Computed values

At the r²SCAN level, ordered Rb$_{0.5}$Li$_{0.5}$I in Cmcm, #63 (remark: doubtful) shows a harmonic average of the effective mass of holes over crystal directions of 0.980 m_e.